Computed values

At the r2SCAN+rVV10 level, polar orthorhombic (Pca21) Hf0.5Zr0.5O2 with Ba on 3.12% of the cation sites and compensating vacancies on 1.56% of the O sites (clamped to the polar phase's (111) plane at 0% biaxial strain, in its own lowest orientation, one quasi-random Zr16Hf15BaO63 cell) shows an average Bader charge of Ba of 1.53 e, an average Bader charge of Hf of 2.73 e, an average Bader charge of Zr of 2.68 e and an average Bader charge of O of -1.35 e. At the r2SCAN+rVV10 level, antipolar orthorhombic (Pbca) Hf0.5Zr0.5O2 with Ba on 6.25% of the cation sites and compensating vacancies on 3.12% of the O sites (clamped to the polar phase's (111) plane at 0% biaxial strain, in its own lowest orientation, one quasi-random Hf15Zr15Ba2O62 cell) shows an average Bader charge of Ba of 1.54 e, an average Bader charge of Hf of 2.72 e, an average Bader charge of Zr of 2.68 e and an average Bader charge of O of -1.35 e.